{"formula": "monoclinic HfO2", "sg": "P21/c", "case": "Ca on Hf's site next to Nb on Hf's site, charge -2, spin 1/2, about C1 symmetry, nucleus: Hf with 7 O at 2.05 to 2.24 Å, 3.41 Å from the atom with the most spin", "xc": "DD-PBE0 on HSE06 geometries", "remark": "hardly checked against measurements for such a metal; the isotropic part lacks core polarization", "Hf-177 isotropic HFCC [MHz]": 15.3, "¹⁷⁷Hf anisotropic hyperfine parameter b (A∥ = a + 2b) [MHz]": 0.32}